Calculated properties

r²SCAN predicts that monoclinic KSbB2O6 (Cc, No. 9) has a heat capacity per unit mass at constant volume and 298 K of 0.568 J g⁻¹ K⁻¹. r2SCAN+rVV10 predicts that tetragonal AgInGeSe4 (I-4, No. 82) (at 600 K) has a phonon frequency below which 50% of the heat is carried of 24 1/cm and a phonon frequency below which 90% of the heat is carried of 50 1/cm.